Simulation summary

BEEF-vdW predicts that the (110) surface plane of Ni2RhSc3 (P4/mmm, tetragonal) (6.6 Å film) (remark: doubtful: it includes the strain energy of another functional's geometry) has an E_surf of 1.5 J m⁻².
HSE06 predicts that the (100) surface plane of Ni8Ir2Fe (C2/m, monoclinic) (12.3 Å film) (remark: doubtful: it includes the strain energy of another functional's geometry) has an E_surf of 2.5 J m⁻².
r²SCAN+D3(BJ)-ATM predicts that the (110) surface plane of Ru4MoHf5 (P4/mmm, tetragonal) (6.8 Å film) (remark: doubtful: it includes the strain energy of another functional's geometry) has an E_surf of 2.8 J m⁻².
AM05 predicts that the (10-10) surface of Sc2MnRh3 (P-3m1) (11.5 Å film) (remark: doubtful: it includes the strain energy of another functional's geometry) has an E_surf of 2.2 J m⁻².
r²SCAN+SOC predicts that the (100) surface plane of AuYMg2 (Cmcm, orthorhombic) (10.9 Å film) (remark: doubtful: it includes the strain energy of another functional's geometry) has an E_surf of 1.1 J m⁻².
HSE06 predicts that the (010) surface plane of InCuSrSe3 (P21/m, monoclinic) (8.1 Å film) has an E_surf of 0.3 J m⁻².
PBEsol+U gives the (100) surface plane of ZnCd4SeTe4 (I-4m2, tetragonal) (9.0 Å film) (remark: doubtful: it includes the strain energy of another functional's geometry) an E_surf of 0.3 J m⁻².
WC gives the (100) surface plane of AlB2PAs2 (Imm2, orthorhombic) (8.8 Å film) (remark: doubtful: it includes the strain energy of another functional's geometry) an E_surf of 1.1 J m⁻².
PET-OMat-S (machine-learned potential) predicts that the (110) surface plane of La5NS4 (I4/mmm, tetragonal) (8.6 Å film) has an E_surf of 0.4 J m⁻².
HSE06 gives the (010) surface plane of Li2BrI (Cm, monoclinic) (10.8 Å film) an E_surf of 0.1 J m⁻².
LDA predicts that the (100) surface of Ca2MgS3 (Immm) (11.6 Å film) (remark: doubtful: it includes the strain energy of another functional's geometry) has an E_surf of 1.1 J m⁻².
r2SCAN gives the (001) surface of TaNbGe (Pnma) (12.7 Å film) an E_surf of 2.3 J m⁻².
PET-OMat-S (machine-learned potential) gives the (11-20) surface plane of AlInPSb (R3m, rhombohedral) (8.4 Å film) an E_surf of 0.3 J m⁻².
r2SCAN predicts that the (11-20) surface plane of HfYN2 (R-3m, rhombohedral) (9.8 Å film) has an E_surf of 2.6 J m⁻².
PBEsol gives the (10-10) surface of CoSn8 (P-62m) (6.9 Å film) an E_surf of 0.4 J m⁻².
PBEsol predicts that the (100) surface plane of AuPtLaSi2 (P4/nmm, tetragonal) (12.9 Å film) has an E_surf of 1.5 J m⁻².